Calculated properties

tetragonal Nb5Fe4Si4 in I4/m, tetragonal by r2SCAN meta-GGA -> ΔEf -0.54 eV atom⁻¹
hexagonal Sc2Fe3Ge in P6_3/mmc, hexagonal by r2SCAN meta-GGA -> ΔEf -0.39 eV atom⁻¹
monoclinic RbFe2Cl8 in C2/m, monoclinic by r²SCAN+U+rVV10 -> ΔEf -1.11 eV atom⁻¹
Na4Mg(SCN)6 in P-31c by r2SCAN meta-GGA -> ΔEf -0.41 eV atom⁻¹
Li2MnVF6 in R3 by r²SCAN+U -> ΔEf -3.04 eV atom⁻¹
Cu10ZnAl6 in P-31m by r2SCAN meta-GGA -> ΔEf -0.15 eV atom⁻¹
tetragonal Y2Pd3PtGe4 in P-4m2, tetragonal by r2SCAN meta-GGA -> ΔEf -0.83 eV atom⁻¹
monoclinic Tl2SrUS4 in P2/m, monoclinic by r²SCAN+rVV10 -> ΔEf -1.47 eV atom⁻¹
orthorhombic Hf3PdAl3 in Cmcm, orthorhombic by r2SCAN meta-GGA -> ΔEf -0.53 eV atom⁻¹
tetragonal Ta2W2Ru in I4/mmm, tetragonal by r2SCAN meta-GGA -> ΔEf -0.24 eV atom⁻¹
Na2TlNpCl6 in R3 by r²SCAN+rVV10 -> ΔEf -2.06 eV atom⁻¹
trigonal Ni3Pt2Sn4 in P3m1, trigonal by r2SCAN meta-GGA -> ΔEf -0.35 eV atom⁻¹
trigonal Fe10Al6B in P-31m, trigonal by r2SCAN meta-GGA -> ΔEf -0.12 eV atom⁻¹
hexagonal Hf4CuInC2 in P-6m2, hexagonal by r2SCAN meta-GGA -> ΔEf -0.64 eV atom⁻¹
rhombohedral Sb2TeI in R-3m, rhombohedral by r²SCAN+rVV10 -> ΔEf -0.17 eV atom⁻¹
trigonal Ba3CrSb2O9 in P-3m1, trigonal by r²SCAN+U -> ΔEf -2.46 eV atom⁻¹